r²SCAN gives YRhGe3 (Pmn21) an electrons per atom (filled shells, Ge 4p) of 2.6 and a band centre from the Fermi level (filled shells, Ge 4p) of -3.11 eV. r²SCAN predicts that WPd6Ag (No. 123) has an interband ε2 (3 eV) of 20 and an interband ε2 (5 eV) of 6.6.